First-principles data

CdZnS2 (space group P3m1) (+1% biaxial strain in the (0001) plane) was studied in HLE16, where its computed E_g^dir equals 2.884 eV. La2CN2O2 (space group #164) (in the Y2CN2O2 lattice) was studied in GGA-PBEsol, where its computed E_g^dir equals 4.117 eV.